Calculated properties

r2SCAN+U run on rutile MnF2 (space group P42/mnm) finished: average second-order on-site IFC of Mn atoms = 162 N/m, average second-order on-site IFC of F atoms = 91 N/m
r2SCAN with spin–orbit coupling run on Ca2MoO5 (space group C2), holes finished: S (900 K, doping 1e+18 cm⁻³) = 808 uV/K, S (900 K, doping 1e+19 cm⁻³) = 610 uV/K, S (900 K, doping 1e+20 cm⁻³) = 411 uV/K, S (900 K, doping 1e+21 cm⁻³) = 214 uV/K
r²SCAN run on Nb2VSe4 (space group C2/m) finished: magnetic moment = 0.0 μ_B/atom
r²SCAN run on AuAgF4 (space group Fddd) finished: centre of the most intense infrared absorption band = 543 1/cm, integrated intensity of the strongest infrared absorption band = 389 km/mol, infrared intensity sum = 840 km/mol, max. polar LO freq. = 590 1/cm
HSE06 with spin–orbit coupling run on Au2ZnO4 (space group I4_1/a), valence-band holes finished: S (300 K, doping 1e+18 cm⁻³) = 693 uV/K, S (300 K, doping 1e+19 cm⁻³) = 496 uV/K, S (300 K, doping 1e+20 cm⁻³) = 305 uV/K, S (300 K, doping 1e+21 cm⁻³) = 124 uV/K
r²SCAN run on V3KO8 (space group P2_1/m), at 300 K finished: median phonon mean free path for heat conduction = 9.6 nm, median heat-carrier speed = 2.7 km s⁻¹, median lifetime of heat-carrying phonons = 3.5 ps
HSE06 with spin–orbit coupling run on BaCdGe (space group P63/mmc), holes finished: S (300 K, doping 1e+18 cm⁻³) = -10 uV/K, S (300 K, doping 1e+19 cm⁻³) = -5 uV/K, S (300 K, doping 1e+20 cm⁻³) = 38 uV/K
HSE06 with spin–orbit coupling run on AlMg2AgSe4 (space group I-42m), conduction electrons finished: S (600 K, doping 1e+18 cm⁻³) = -372 uV/K, S (600 K, doping 1e+19 cm⁻³) = -186 uV/K, S (600 K, doping 1e+20 cm⁻³) = -58 uV/K